DFT results

| formula | space group | functional | result |
|---|---|---|---|
| IrSbP | P21 | r²SCAN+rVV10 | total magnetic moment per atom 0.0 Bohr magnetons per atom |
| CCl4CuGaO | P-1 | HSE06 | theoretical direct gap Eg^dir 5.13 eV |
| GeO6Pb2 | Pbcn | SCAN | total magnetic moment per atom 0.0 Bohr magnetons per atom |
| Cs6RbSiAs7S15 | P-1 | r²SCAN+rVV10 | elastic shear modulus 6 GPa; Young's modulus (Y) 15 GPa |